{"formula": "SiH4 adsorbed on Si-terminated TaSi2(10-12) precovered with 7.9 Br per nm²", "case": "1.53 nm² cell", "xc": "rev-vdW-DF2", "remark": "the surface itself rearranges; it may split as it lands; the layer has a lower arrangement that the search missed; may include a further rebuilding of the surface", "net adsorbate charge (Bader partitioning of the electron density) [e]": 0.00, "adsorption-induced work function shift Δφ [eV]": -0.01, "highest harmonic wavenumber of the adsorbate [1/cm]": 2179}
{"formula": "atomic H adsorbed on Ru/Si-terminated CsCl-type RuSi(110) precovered with 12.3 H per nm²", "case": "surface cell area 0.97 nm²", "xc": "rev-vdW-DF2", "net adsorbate charge (Bader partitioning of the electron density) [e]": -0.16, "adsorption-induced work function shift Δφ [eV]": -0.10, "highest harmonic wavenumber of the adsorbate [1/cm]": 1867}
{"formula": "CH3 on Si-terminated tetragonal WSi2(112) with 14.5 preadsorbed Si atoms/nm²", "case": "surface cell area 1.24 nm²", "xc": "rev-vdW-DF2", "remark": "the surface itself rearranges; an adsorbed state may be short-lived; the search may have missed a lower arrangement of the layer", "net adsorbate charge (Bader partitioning of the electron density) [e]": -0.63, "adsorption-induced work function shift Δφ [eV]": -0.16, "highest harmonic wavenumber of the adsorbate [1/cm]": 3028}
{"formula": "HCOO on acac-precovered Rh(111) (1.3 acac/nm²)", "case": "1.57 nm² cell, acac: acetylacetonate", "xc": "rev-vdW-DF2", "net adsorbate charge (Bader partitioning of the electron density) [e]": -0.54, "adsorption-induced work function shift Δφ [eV]": -0.08, "highest harmonic wavenumber of the adsorbate [1/cm]": 2930}
{"formula": "Ni(dmap)2 adsorbed on Ni/Si-terminated NiSi(111) precovered with 1.3 dmap per nm²", "case": "1.54 nm² cell, dmap: 1-dimethylamino-2-propoxide", "xc": "rev-vdW-DF2", "net adsorbate charge (Bader partitioning of the electron density) [e]": -1.68, "adsorption-induced work function shift Δφ [eV]": 0.13, "highest harmonic wavenumber of the adsorbate [1/cm]": 3080}
{"formula": "adsorbed Si2Cl6 on CoSi(100) (mixed Co/Si termination, CO precoverage 3.4 nm⁻²)", "case": "surface cell area 1.17 nm²", "xc": "rev-vdW-DF2", "net adsorbate charge (Bader partitioning of the electron density) [e]": -0.52, "adsorption-induced work function shift Δφ [eV]": 0.17, "highest harmonic wavenumber of the adsorbate [1/cm]": 565}
{"formula": "SiHI2/Si-terminated CoSi2(111) with an Co precoverage of 5.4 nm⁻²", "case": "surface cell area 1.12 nm²", "xc": "rev-vdW-DF2", "net adsorbate charge (Bader partitioning of the electron density) [e]": 0.03, "adsorption-induced work function shift Δφ [eV]": 0.19, "highest harmonic wavenumber of the adsorbate [1/cm]": 1487}
{"formula": "CH2CHCH(CH2)O adsorbed on the Ir(100) surface", "xc": "rev-vdW-DF2", "net adsorbate charge (Bader partitioning of the electron density) [e]": -0.56, "ΔΦ_ads at an area of 1.19 nm² per adsorbate [eV]": -0.76, "highest harmonic wavenumber of the adsorbate [1/cm]": 3113}
{"formula": "CH3 adsorbed on Si-terminated C54-TiSi2(111) precovered with 10.3 Cl per nm²", "case": "1.36 nm² cell", "xc": "rev-vdW-DF2", "remark": "the surface itself rearranges; the layer rearranges into a lower form than its reference; an adsorbed state may be short-lived; the layer has a lower arrangement that the search missed; may include a further rebuilding of the surface", "net adsorbate charge (Bader partitioning of the electron density) [e]": -0.58, "adsorption-induced work function shift Δφ [eV]": -0.17, "highest harmonic wavenumber of the adsorbate [1/cm]": 3064}
{"formula": "Al(CH3)3/Al-terminated Al3Ta(110) with an Br precoverage of 7.2 nm⁻²", "case": "surface cell area 1.4 nm²", "xc": "rev-vdW-DF2", "remark": "the surface itself rearranges; the layer rearranges into a lower form than its reference; the layer has a lower arrangement that the search missed; may include a further rebuilding of the surface", "net adsorbate charge (Bader partitioning of the electron density) [e]": 0.03, "adsorption-induced work function shift Δφ [eV]": -0.29, "highest harmonic wavenumber of the adsorbate [1/cm]": 3080}
{"formula": "TiF4 on Al-terminated Al3Ti(110) with 3.6 preadsorbed CH3CH(CH2)CH3 per nm²", "case": "surface cell area 1.4 nm²", "xc": "rev-vdW-DF2", "net adsorbate charge (Bader partitioning of the electron density) [e]": -2.04, "adsorption-induced work function shift Δφ [eV]": 0.13, "highest harmonic wavenumber of the adsorbate [1/cm]": 514}
{"formula": "HCHO adsorbed on Mo(110) precovered with 6.2 I per nm²", "case": "1.12 nm² cell", "xc": "rev-vdW-DF2", "net adsorbate charge (Bader partitioning of the electron density) [e]": -0.88, "adsorption-induced work function shift Δφ [eV]": -0.05, "highest harmonic wavenumber of the adsorbate [1/cm]": 3062}
{"formula": "GaMe3 adsorbed on Ge(100)-(2×1), with one SH and one H on each dimer, and every SH on the same side of the row", "case": "molecularly adsorbed at 0.78 per nm²", "xc": "r2SCAN+rVV10", "remark": "at best metastable, as a reacted form is lower in r2SCAN+rVV10", "Bader net charge on the adsorbed molecule or its fragments [e]": -0.09, "ΔE_vac on adsorption [eV]": 0.27}
{"formula": "H2O2 on amorphous Al2O3 (7.2 F per nm²)", "case": "molecularly adsorbed at 0.90 per nm²", "xc": "r2SCAN+rVV10", "remark": "one small patch, and a learned potential made the glass; the surface is metastable, as it has a lower form; a bond of the surface opens", "Bader net charge on the adsorbed molecule or its fragments [e]": 0.00, "ΔE_vac on adsorption [eV]": -0.30}
{"formula": "CH3CH(CH3)OH on acac-precovered Ru(0001) (2.5 acac/nm²)", "case": "1.59 nm² cell, acac: acetylacetonate", "xc": "rev-vdW-DF2", "net adsorbate charge (Bader partitioning of the electron density) [e]": 0.02, "adsorption-induced work function shift Δφ [eV]": -0.18, "highest harmonic wavenumber of the adsorbate [1/cm]": 3025}
{"formula": "CH3C(CH3)NCH adsorbed on Al-terminated NiAl(100)", "xc": "rev-vdW-DF2", "net adsorbate charge (Bader partitioning of the electron density) [e]": -1.54, "ΔΦ_ads at an area of 1.0 nm² per adsorbate [eV]": -0.91, "highest harmonic wavenumber of the adsorbate [1/cm]": 3030}
{"formula": "NF3/GaN(10-10), clean surface", "case": "molecularly adsorbed at 1.01 per nm²", "xc": "r2SCAN+rVV10", "remark": "at best metastable, as a reacted form is lower in r2SCAN+rVV10", "Bader net charge on the adsorbed molecule or its fragments [e]": 0.00, "ΔE_vac on adsorption [eV]": -0.32}